DFT (LDA) gives tetragonal KLiF$_2$ (P4/mmm) (remark: doubtful: the cell and its end members may not have kept one structure) an E$_{mix}$ (ref. LiF and KF, both Fm$\bar{3}$m) of 303.0 meV atom⁻¹.